{"formula": "O vacancy with 2 added H atoms near the amorphous Al2O3/amorphous InGaZn4O7 interface", "case": "0.4 Å into the amorphous Al2O3 from interface 2", "xc": "r²SCAN", "remark": "one site in one model; one charge is only metastable; includes a wider rearrangement of the stack; the same calculation in HSE06 missed its lab check", "transition level above valence band of amorphous InGaZn4O7 (+2/+1) [eV]": 3.36, "transition level above valence band of amorphous InGaZn4O7 (+2/0) [eV]": 1.98}
{"formula": "defect complex of an oxygen vacancy and an added nitrogen atom near the a-HfO2/a-InGaZn4O7 heterointerface", "case": "2.7 Å into the amorphous InGaZn4O7 from interface 1", "xc": "TASK", "remark": "one site in one model; the same calculation in HSE06 missed its lab check", "transition level above valence band of amorphous InGaZn4O7 (0/-1) [eV]": 1.13}